Computed values

Al(C2H5)2(EtCp) adsorbed on Al/Ni-terminated NiAl(110) | detailed balance with unit sticking on optB88-vdW//rev-vdW-DF2 (remark: the same calculation in rev-vdW-DF2 missed its lab check on binding energies; a bond is so stretched that an adsorbate may be little more than its pieces; some starts fell apart, so it may be short-lived) | log10 of the desorption rate constant in s⁻¹ (200 °C): 5.2 | log10 of the desorption rate constant in s⁻¹ (300 °C): 7.6 | log10 of the desorption rate constant in s⁻¹ (400 °C): 9.3
adsorbed SiO on the Ru/Si-terminated (110) surface of CsCl-type RuSi | detailed balance with unit sticking on r²SCAN+rVV10//rev-vdW-DF2 (remark: the same calculation in rev-vdW-DF2 missed its lab check on binding energies; a pose that displaces a surface atom is lower) | log10 of the desorption rate constant in s⁻¹ (200 °C): -8.3 | log10 of the desorption rate constant in s⁻¹ (300 °C): -4.2 | log10 of the desorption rate constant in s⁻¹ (400 °C): -1.3
AlH2(CH2CHCH2) adsorbed on Al/Ir-terminated IrAl(110) | detailed balance with unit sticking on RPBE//rev-vdW-DF2 (remark: the same calculation in rev-vdW-DF2 missed its lab check on binding energies; a bond is so stretched that an adsorbate may be little more than its pieces) | log10 of the desorption rate constant in s⁻¹ (200 °C): -13.5 | log10 of the desorption rate constant in s⁻¹ (300 °C): -8.2 | log10 of the desorption rate constant in s⁻¹ (400 °C): -4.5
cyclo[CH2CH2CH2CHCH] adsorbed on Ru(10-11) | detailed balance with unit sticking on RPBE//rev-vdW-DF2 (remark: the same calculation in rev-vdW-DF2 missed its lab check on binding energies) | log10 of the desorption rate constant in s⁻¹ (200 °C): 12.3 | log10 of the desorption rate constant in s⁻¹ (300 °C): 13.3 | log10 of the desorption rate constant in s⁻¹ (400 °C): 13.9
CH3CCH(ads) on Si-terminated MoSi2(112), tetragonal phase | detailed balance with unit sticking on rev-vdW-DF2 (remark: this method missed its lab check on binding energies) | log10 of the desorption rate constant in s⁻¹ (200 °C): -4.2 | log10 of the desorption rate constant in s⁻¹ (300 °C): -0.3 | log10 of the desorption rate constant in s⁻¹ (400 °C): 2.4
Si2H6* on Si-terminated NbSi2(10-12) | detailed balance with unit sticking on optB88-vdW//rev-vdW-DF2 (remark: the same calculation in rev-vdW-DF2 missed its lab check on binding energies; some starts fell apart, so it may be short-lived) | log10 of the desorption rate constant in s⁻¹ (200 °C): 8.0 | log10 of the desorption rate constant in s⁻¹ (300 °C): 9.5 | log10 of the desorption rate constant in s⁻¹ (400 °C): 10.5
CH2C(NH2)NH2 adsorbed on the Ni/Si-terminated NiSi(111) surface | detailed balance with unit sticking on RPBE//rev-vdW-DF2 (remark: the same calculation in rev-vdW-DF2 missed its lab check on binding energies) | log10 of the desorption rate constant in s⁻¹ (200 °C): 7.0 | log10 of the desorption rate constant in s⁻¹ (300 °C): 9.0 | log10 of the desorption rate constant in s⁻¹ (400 °C): 10.3
Al(CH3CH(CH2)CH3)Cl2 on the Al-terminated RuAl(100) surface | detailed balance with unit sticking on RPBE//rev-vdW-DF2 (remark: the same calculation in rev-vdW-DF2 missed its lab check on binding energies) | log10 of the desorption rate constant in s⁻¹ (200 °C): 6.3 | log10 of the desorption rate constant in s⁻¹ (300 °C): 8.4 | log10 of the desorption rate constant in s⁻¹ (400 °C): 9.8
SiH3OC(CH3)(CHC(CH3)(O)) adsorbed on Sc/Si-terminated ScSi(010) (axes c < a < b) | detailed balance with unit sticking on rev-vdW-DF2 (remark: this method missed its lab check on binding energies; the program warned about an electronic state; a lower, chelated state may have been missed) | log10 of the desorption rate constant in s⁻¹ (200 °C): -17.5 | log10 of the desorption rate constant in s⁻¹ (300 °C): -10.9 | log10 of the desorption rate constant in s⁻¹ (400 °C): -6.3
CH3OH on Ni-terminated delta-Ni2Si(100) (axes b < a < c) | detailed balance with unit sticking on rev-vdW-DF2 (remark: this method missed its lab check on binding energies) | log10 of the desorption rate constant in s⁻¹ (200 °C): 7.9 | log10 of the desorption rate constant in s⁻¹ (300 °C): 9.2 | log10 of the desorption rate constant in s⁻¹ (400 °C): 10.1
CH2NH_ads on iridium (111) | detailed balance with unit sticking on optB88-vdW//rev-vdW-DF2 (remark: the same calculation in rev-vdW-DF2 missed its lab check on binding energies) | log10 of the desorption rate constant in s⁻¹ (200 °C): -0.2 | log10 of the desorption rate constant in s⁻¹ (300 °C): 2.9 | log10 of the desorption rate constant in s⁻¹ (400 °C): 5.2
cyclo[CH2CH2CH2CH2CHCH] adsorbed on Al-terminated Al3Ti(110) | detailed balance with unit sticking on optB88-vdW//rev-vdW-DF2 (remark: the same calculation in rev-vdW-DF2 missed its lab check on binding energies) | log10 of the desorption rate constant in s⁻¹ (200 °C): 9.8 | log10 of the desorption rate constant in s⁻¹ (300 °C): 10.8 | log10 of the desorption rate constant in s⁻¹ (400 °C): 11.5
MoF5_ads on molybdenum (110) | detailed balance with unit sticking on optB88-vdW//rev-vdW-DF2 (remark: the same calculation in rev-vdW-DF2 missed its lab check on binding energies; some starts fell apart, so it may be short-lived) | log10 of the desorption rate constant in s⁻¹ (200 °C): -24.1 | log10 of the desorption rate constant in s⁻¹ (300 °C): -16.7 | log10 of the desorption rate constant in s⁻¹ (400 °C): -11.6
CH3 adsorbed on the N/Ti-terminated TiN(100) surface | detailed balance with unit sticking on RPBE//rev-vdW-DF2 (remark: the same calculation in rev-vdW-DF2 missed its lab check on binding energies) | log10 of the desorption rate constant in s⁻¹ (200 °C): 0.9 | log10 of the desorption rate constant in s⁻¹ (300 °C): 3.4 | log10 of the desorption rate constant in s⁻¹ (400 °C): 5.2
SiHBr3 on Si-terminated HfSi(210) (b < c < a setting) | detailed balance with unit sticking on rev-vdW-DF2 (remark: this method missed its lab check on binding energies; some starts fell apart, so it may be short-lived) | log10 of the desorption rate constant in s⁻¹ (200 °C): -4.7 | log10 of the desorption rate constant in s⁻¹ (300 °C): -1.0 | log10 of the desorption rate constant in s⁻¹ (400 °C): 1.6
Al(CH3CH(CH2)CH3)Br2 on the Al-terminated Al3Ta(110) surface | detailed balance with unit sticking on optB88-vdW//rev-vdW-DF2 (remark: the same calculation in rev-vdW-DF2 missed its lab check on binding energies) | log10 of the desorption rate constant in s⁻¹ (200 °C): -5.0 | log10 of the desorption rate constant in s⁻¹ (300 °C): -1.0 | log10 of the desorption rate constant in s⁻¹ (400 °C): 1.8
SiHBr3 adsorbed on Si/Ti-terminated C54-TiSi2(131) (axes a < b < c) | detailed balance with unit sticking on optB88-vdW//rev-vdW-DF2 (remark: the same calculation in rev-vdW-DF2 missed its lab check on binding energies; some starts fell apart, so it may be short-lived) | log10 of the desorption rate constant in s⁻¹ (200 °C): 3.2 | log10 of the desorption rate constant in s⁻¹ (300 °C): 5.5 | log10 of the desorption rate constant in s⁻¹ (400 °C): 7.0
AlClF2 adsorbed on Al/Rh-terminated RhAl(110) | detailed balance with unit sticking on rev-vdW-DF2 (remark: this method missed its lab check on binding energies; some starts fell apart, so it may be short-lived) | log10 of the desorption rate constant in s⁻¹ (200 °C): -3.7 | log10 of the desorption rate constant in s⁻¹ (300 °C): -0.2 | log10 of the desorption rate constant in s⁻¹ (400 °C): 2.3
AlH(CH3)I adsorbed on Al-terminated γ-TiAl(110) | detailed balance with unit sticking on r²SCAN+rVV10//rev-vdW-DF2 (remark: the same calculation in rev-vdW-DF2 missed its lab check on binding energies; some starts fell apart, so it may be short-lived; the slab's lower magnetic state isn't used) | log10 of the desorption rate constant in s⁻¹ (200 °C): -3.8 | log10 of the desorption rate constant in s⁻¹ (300 °C): -0.1 | log10 of the desorption rate constant in s⁻¹ (400 °C): 2.5
MoO2I* on Si-terminated Mo3Si(110) | detailed balance with unit sticking on RPBE//rev-vdW-DF2 (remark: the same calculation in rev-vdW-DF2 missed its lab check on binding energies) | log10 of the desorption rate constant in s⁻¹ (200 °C): -13.0 | log10 of the desorption rate constant in s⁻¹ (300 °C): -7.4 | log10 of the desorption rate constant in s⁻¹ (400 °C): -3.5
SiCl2I2 adsorbed on Si-terminated NiSi2(111) | detailed balance with unit sticking on rev-vdW-DF2 (remark: this method missed its lab check on binding energies) | log10 of the desorption rate constant in s⁻¹ (200 °C): 11.6 | log10 of the desorption rate constant in s⁻¹ (300 °C): 12.5 | log10 of the desorption rate constant in s⁻¹ (400 °C): 13.1
CH3Cl on Si-terminated TiSi(210) (b < c < a setting) | detailed balance with unit sticking on optB88-vdW//rev-vdW-DF2 (remark: the same calculation in rev-vdW-DF2 missed its lab check on binding energies) | log10 of the desorption rate constant in s⁻¹ (200 °C): 7.8 | log10 of the desorption rate constant in s⁻¹ (300 °C): 9.0 | log10 of the desorption rate constant in s⁻¹ (400 °C): 9.9
CH3CH2CH3 on Si-terminated RhSi(011) (MnP prototype, axes b < a < c) | detailed balance with unit sticking on rev-vdW-DF2 (remark: this method missed its lab check on binding energies) | log10 of the desorption rate constant in s⁻¹ (200 °C): 11.6 | log10 of the desorption rate constant in s⁻¹ (300 °C): 12.1 | log10 of the desorption rate constant in s⁻¹ (400 °C): 12.4
PtF5(ads) on PtSi(011) (b < a < c setting) with outermost Si layer | detailed balance with unit sticking on rev-vdW-DF2 (remark: this method missed its lab check on binding energies; some starts fell apart, so it may be short-lived) | log10 of the desorption rate constant in s⁻¹ (200 °C): -50.2 | log10 of the desorption rate constant in s⁻¹ (300 °C): -38.5 | log10 of the desorption rate constant in s⁻¹ (400 °C): -30.3